Task: estimate the r2SCAN+rVV10 result for magnesium carbodiimide in I-42d, #122.
Answer: signed distance to the hull of all other phases (positive above) 113 meV atom⁻¹

Task: estimate the DFT-r2SCAN result for CoGaMn in I-4m2, #119.
Answer: signed distance to the hull of all other phases (positive above) 308 meV atom⁻¹ and DOS(EF) 0.34 per eV per atom

Task: estimate the r2SCAN+rVV10 result for MoO7Si2 in P21, #4.
Answer: signed distance to the hull of all other phases (positive above) 20 meV atom⁻¹ and cohesive energy 6.21 eV per atom

Task: estimate the r2SCAN+U result for Ti2O3 in C2/m.
Answer: signed distance to the hull of all other phases (positive above) 13 meV atom⁻¹